We ran r2SCAN+rVV10 with HSE06 band edges on the Cl_S defect in RhSF [No. 156] and found that its luminescence band width at 300 K for capture of a hole by the defect with charge 0 is 0.41 eV.
When interstitial N in ferroelectric LiTaO3 [R3c] is calculated with DD-RSH-CAM, the FWHM at 300 K of the luminescence from electron capture by a centre of charge +3 is 1.07 eV.
When the Al_Hf defect in ordered Hf0.875Zr0.125O2 [No. 1] (site 1a at 0.53 0.03 0.56) is calculated with r2SCAN with HSE06 band edges (remark: further charges may be stable), the FWHM at 300 K of the luminescence from electron capture by a centre of charge 0 is 0.69 eV.
We ran r2SCAN with HSE06 band edges on the Al_Si defect in Al4SiO8 [No. 12] (remark: further charges may be stable) and found that its FWHM at 300 K of the luminescence from electron capture by a centre of charge 0 is 0.82 eV.